First-principles data

Within PBEsol+SOC, B2 Cr1 Ga1 O6 (R3̄) is found to have a net moment of 0.3 μB per atom. Cu1 Mo6 Ti5 (Immm) was studied in BEEF-vdW, where its density of states within about 0.4 eV of the Fermi level equals 1.260 states/eV per atom. Within DFT (r2SCAN), LuCo (R-3m) is found to have a volume of 19 Å³ per atom. Ca1 Cd1 O6 Se1 Zn1 (R3) was studied in DFT-PBEsol (remark: without LO-TO splitting), where its top optical phonon equals 710 cm⁻¹.